Computed values

[HSE06] In7AlSb8 [P1], neutral Sb vacancy (site 4 of 8), 32-atom cell: calculated electronic gap between occupied and empty levels = 0.000 eV
[r2SCAN] Ba4Rh2AuZn [P-6m2]: a = 4.552 angstrom, lattice constant c = 16.98 angstrom, ρ = 5.547 g/cm3, mean nearest-neighbour distance = 2.981 angstrom, shortest interatomic distance = 2.628 angstrom
[r2SCAN] Ca2MnTaO6 [P21/m]: largest single-site spin moment (m_max) = 3.477 μ_B
[HSE12s] Al12Re(001) surface [Im-3, No. 204], thickness t = 3.7 Å: work function φ = 4.2 eV
[HISS] SrCa4O5 [C2/m], (010) surface, 5.1 Å film: electron affinity χ = 1.3 eV
[r2SCAN] V2SnPtS7Te [Cm]: calculated Eg = 0.0 eV
[HISS] CuSr2P2O8(001) surface [C2/m, No. 12], thickness t = 18.8 Å (remark: not the ground state): largest single-site spin moment (m_max) = 0.799 μ_B
[PBEsol] ZrHfLa2O7 [Imma, No. 74], V_{Hf}[0], 44-atom host supercell, chemical potentials taken from the elemental phases: energy of formation = 17.2 eV
[HSE06] LaSF(11-20) surface [P-6m2, No. 187], thickness t = 8.2 Å: electron affinity χ = 3.0 eV
[LDA] AlZnCuPd(110) surface [P4mm, No. 99], thickness t = 10.7 Å (remark: doubtful: it includes the strain energy of another functional's geometry): surface energy = 1.7 J/m^2
[r²SCAN-L] ZrIrIn5 [P4/mmm]: density of states N(E) averaged over approximately EF ± 0.4 eV = 0.435 states/eV per atom
[vdW-DF2] NiCo4Ru(110) surface [Amm2, No. 38], thickness t = 6.4 Å: density of states N(E) averaged over approximately EF ± 0.2 eV = 1.601 states/eV per atom, spin polarisation in the vicinity of the Fermi level = -34.41 %, largest single-site spin moment (m_max) = 1.839 μ_B
[HSEsol] TiHf2S5Se, Se_{S}[0] (site 2 of 5) in a sheet, cell size N_atoms = 27: calculated largest spacing between adjacent energy levels near the Fermi level = 1.313 eV, calculated electronic gap between occupied and empty levels = 1.313 eV
[PBEsol] LaCO [C2/m], P substituting for C, 1 in 8: total magnetization of the cell = 0.956 μ_B, largest single-site spin moment (m_max) = 0.168 μ_B
[r2SCAN] AuBa2O4(001) surface [I4/mmm, No. 139], thickness t = 6.4 Å (remark: doubtful): work function φ = 3.1 eV
[r2SCAN] Zn4AuP7 [P1], far pair: a = 7.240 angstrom, cell length b = 7.897 angstrom, lattice constant c = 8.861 angstrom, minimum Au–Au separation = 4.058 angstrom